DFT results

Ge<sub>2</sub>TaTiV<sub>2</sub> in P4mm, Sc substituting for Ta, 1 out of 4; r2SCAN; a-axis length 3.589 Å; c-axis lattice parameter 7.092 Å; ⟨d⟩ from the doped site to its 5 NNs 2.660 Å; atomic volume change ΔΩ/Ω<sub>0</sub> 1.170 %